r2SCAN+rVV10 with HSE06 band edges run on rhombohedral Bi2Te2Se (0001)/rhombohedral Al2O3 (0001) interface finished: valence offset (film less substrate) = 1.75 eV, conduction offset (film less substrate) = -6.15 eV
r2SCAN+rVV10 with HSE06 band edges run on R-3m RbYS2(10-14) on P212121 Ag2SiO3(011) finished: valence offset (film less substrate) = 0.213 eV, conduction offset (film less substrate) = 1.41 eV
r2SCAN+rVV10 with HSE06 band edges run on tetragonal CuAlS2 (110)/cubic SrZrO3 (110) interface finished: valence offset (film less substrate) = 1.77 eV, conduction offset (film less substrate) = 0.0526 eV
r2SCAN+rVV10 with HSE06 band edges run on cubic TiNiSn (110)/half-Heusler ZrCoBi (110) interface finished: valence offset (film less substrate) = 0.277 eV, conduction offset (film less substrate) = -0.423 eV
r2SCAN+rVV10 with HSE06 band edges run on hexagonal CuScO2 (11-20)/cubic Si (110) interface finished: valence offset (film less substrate) = -1.17 eV, conduction offset (film less substrate) = 1.37 eV
r2SCAN+rVV10 with HSE06 band edges run on F-43m CdTe(110) on I-42d CuInS2(110), fit 2 finished: valence offset (film less substrate) = 0.0234 eV, conduction offset (film less substrate) = 0.126 eV
r2SCAN+rVV10 with HSE06 band edges run on Ama2 Sr2GeSe4(010) on P-4m2 InGaAs2(100) [zincblende (110)] finished: valence offset (film less substrate) = -1.07 eV, conduction offset (film less substrate) = 1.00 eV
r2SCAN+rVV10 with HSE06 band edges run on orthorhombic GeSe (001)/cubic CaF2 (110) interface, fit 2 finished: valence offset (film less substrate) = 4.61 eV, conduction offset (film less substrate) = -3.55 eV
r2SCAN+rVV10 with HSE06 band edges run on orthorhombic La4O4Se3 (100)/tetragonal BaAl2Te4 (100) interface, fit 2 finished: valence offset (film less substrate) = 0.0426 eV, conduction offset (film less substrate) = 0.260 eV
r2SCAN+rVV10 with HSE06 band edges run on hexagonal InGaO3 (0001)/mullite-type Bi2Al4O9 (100) interface finished: valence offset (film less substrate) = -1.80 eV, conduction offset (film less substrate) = -2.36 eV
r2SCAN+rVV10 with HSE06 band edges run on tetragonal CuGaSe2 (101)/cubic BaSnO3 (110) interface finished: valence offset (film less substrate) = 2.48 eV, conduction offset (film less substrate) = 1.26 eV
r2SCAN+rVV10 with HSE06 band edges run on P63/mmc WS2(0001) on P63mc AlN(11-20), fit 3 finished: valence offset (film less substrate) = 1.05 eV, conduction offset (film less substrate) = -3.09 eV
r2SCAN+rVV10 with HSE06 band edges run on trigonal Pr2O3 (0001)/tetragonal BaTiO3 (110) interface, fit 3 (remark: 4f levels left out) finished: valence offset (film less substrate) = -0.576 eV, conduction offset (film less substrate) = 1.33 eV
r2SCAN+rVV10 with HSE06 band edges run on F-43m ZnSe(110) on I-42d ZnCN2(110) finished: valence offset (film less substrate) = 1.14 eV, conduction offset (film less substrate) = -1.43 eV
r2SCAN+rVV10 with HSE06 band edges run on R-3 CaSnF6(11-20) on Pmc21 ScAlN2(100) [wurtzite (11-20)], fit 2 finished: valence offset (film less substrate) = -4.28 eV, conduction offset (film less substrate) = -0.516 eV
r2SCAN+rVV10 with HSE06 band edges run on R3c BaB2O4(11-20) on Fm-3m SrCl2(111) finished: valence offset (film less substrate) = -0.401 eV, conduction offset (film less substrate) = -0.324 eV
r2SCAN+rVV10 with HSE06 band edges run on hexagonal CdSe (10-10)/tetragonal BaTe2 (100) interface finished: valence offset (film less substrate) = -1.44 eV, conduction offset (film less substrate) = -1.06 eV
r2SCAN+rVV10 with HSE06 band edges run on cubic CoAl2O4 (110)/tetragonal CdZnTe2 (100) [zincblende (110)] interface finished: valence offset (film less substrate) = -1.79 eV, conduction offset (film less substrate) = 1.77 eV
r2SCAN+rVV10 with HSE06 band edges run on orthorhombic ZnSb (100)/defect chalcopyrite ZnIn2Se4 (001) interface finished: valence offset (film less substrate) = 1.14 eV, conduction offset (film less substrate) = -0.0101 eV
r2SCAN+rVV10 with HSE06 band edges run on C2/c MgGeO3(110) on R-3 YI3(0001) finished: valence offset (film less substrate) = -1.03 eV, conduction offset (film less substrate) = 0.172 eV
r2SCAN+rVV10 with HSE06 band edges run on SiO2 (101) (P41212)/monoclinic As2Te3 (100) interface finished: valence offset (film less substrate) = -3.98 eV, conduction offset (film less substrate) = 2.91 eV
r2SCAN+rVV10 with HSE06 band edges run on F-43m CdTe(111)B on C2/c VS4(11-1) finished: valence offset (film less substrate) = 0.295 eV, conduction offset (film less substrate) = 0.0277 eV
r2SCAN+rVV10 with HSE06 band edges run on trigonal CaCd2Sb2 (0001)/rhombohedral SbI3 (0001) interface finished: valence offset (film less substrate) = 2.19 eV, conduction offset (film less substrate) = 0.577 eV
r2SCAN+rVV10 with HSE06 band edges run on half-Heusler HoNiSb (100)/cubic Si (100) interface, fit 2 (remark: 4f levels left out) finished: valence offset (film less substrate) = 0.356 eV, conduction offset (film less substrate) = -0.345 eV
r2SCAN+rVV10 with HSE06 band edges run on cubic InSb (110)/zircon-type CaCrO4 (100) interface finished: valence offset (film less substrate) = 3.48 eV, conduction offset (film less substrate) = 0.00433 eV
r2SCAN+rVV10 with HSE06 band edges run on trigonal Li2CeP2 (0001)/cubic InP (111)B interface finished: valence offset (film less substrate) = -0.860 eV, conduction offset (film less substrate) = -0.807 eV
r2SCAN+rVV10 with HSE06 band edges run on Fdd2 Ag2O3(010) on P63/mmc WSe2(0001) finished: valence offset (film less substrate) = -0.906 eV, conduction offset (film less substrate) = -0.621 eV
r2SCAN+rVV10 with HSE06 band edges run on cubic AlSb (100)/loellingite FeAs2 (101) interface finished: valence offset (film less substrate) = 0.265 eV, conduction offset (film less substrate) = 0.496 eV
r2SCAN+rVV10 with HSE06 band edges run on cubic antiperovskite Sr3BiN (110)/orthorhombic BaZnF4 (010) interface finished: valence offset (film less substrate) = 6.51 eV, conduction offset (film less substrate) = 0.0728 eV
r2SCAN+rVV10 with HSE06 band edges run on R-3m NaInS2(10-11) on P63/mmc MoSe2(0001) finished: valence offset (film less substrate) = -0.725 eV, conduction offset (film less substrate) = 0.678 eV
r2SCAN+rVV10 with HSE06 band edges run on cubic YNiBi (110)/cubic AlSb (110) interface finished: valence offset (film less substrate) = 1.09 eV, conduction offset (film less substrate) = -0.250 eV
r2SCAN+rVV10 with HSE06 band edges run on orthorhombic BaSiN2 (010)/trigonal SiO2 (10-10) interface finished: valence offset (film less substrate) = 4.42 eV, conduction offset (film less substrate) = 0.695 eV